Calculations on V₂NbBi₂Cs₃O₁₂ (Cc) with DFT (r2SCAN) yield a magnetic moment of 0.00 μ_B/atom.
Calculations on Ge5Te4I (R-3m) with r2SCAN+rVV10 yield a computed Eg of 0.00 eV.
Calculations on Al₂BiLaO₆ (R3) with r2SCANh yield a computed min. direct gap of 4.82 eV, a computed Eg (with SOC) of 4.05 eV, a D_calc of 7.60 g/cm³ and an energy relative to the most stable decomposition products of 38 meV/atom.
With r2SCAN+rVV10, we obtain for OsOBr2 (Immm) a K0 of 56 GPa.
Calculations on ScSbO4 (Cmmm) (temperature: 300) with DFT (r2SCAN) yield a lattice thermal conductivity κL in the c direction at 300 K from the phonon BTE with the r2SCAN functional of 52.30 W/m·K and a r2SCAN lattice thermal conductivity to linear CTE ratio κL/α at 300 K of 8.41 MW/m.
Calculations on MoB (P2₁/m) with DFT (r2SCAN) yield a magnetic moment of 0.00 μ_B/atom.
Calculations on MoSc₃N₄ (P2/c) (gap: HSE06, wavelength: 589, thickness: 500) with r2SCAN with independent particles and HSE06's gap, where absorption reaches 1 per μm (remark: by direct transitions alone, 0.44 eV above the indirect gap) yield a photon energy at α = 1 × 10⁴ cm⁻¹ of 1.72 eV.
Calculations on Nb₃Al₅Ga₆MgO₂₄ (Cm) with DFT (r2SCAN) yield a modulus of elasticity in shear of 87 GPa and a modulus of elasticity of 223 GPa.